Formula & Symmetry & Method & Remark & Enthalpy of formation [eV/atom] \\
\hline
cubic CdKRbTe & F4̄3m & DFT (r2SCAN) & - & -0.72 \\
rhombohedral C₄NV₄W & R3̄m & hybrid DFT (HSE06) & doubtful: it includes the strain energy of another functional's geometry & -0.48 \\
tetragonal Cu₂Ga₂La & P4/nmm & r2SCAN-L & doubtful: it includes the strain energy of another functional's geometry & -0.46 \\
hexagonal AlPtV & P6₃/mmc & DFT (r2SCAN) & - & -0.73 \\
hexagonal Br₃RbV & P6₃/mmc & WC & doubtful: it includes the strain energy of another functional's geometry & -1.35 \\
rhombohedral Cu₃Ge₆LiNa₂ & R32 & DFT-PBEsol & - & 0.15 \\
tetragonal Co₄Ir & I4/m & PET-OMat-S (machine-learned potential) & - & 0.04 \\
trigonal Se₄Sn₃Te₂ & P3m1 & DFT (r2SCAN) & doubtful: it includes the strain energy of another functional's geometry & -0.07 \\
rhombohedral Co₂GaLa₂ & R3̄m & DFT (r2SCAN) & - & -0.13 \\
trigonal ordered Pb₂HgSe₂.₅Te₀.₅ & P3̄m1 & DFT-PBEsol & - & -0.38 \\
hexagonal Sn₂Ta & P6₄22 & DFT (LDA) & doubtful: it includes the strain energy of another functional's geometry & 0.01 \\
tetragonal ordered Ge₀.₈₇₅Si₀.₁₂₅ & P4̄m2 & DFT (LDA) & doubtful: it includes the strain energy of another functional's geometry & 0.02 \\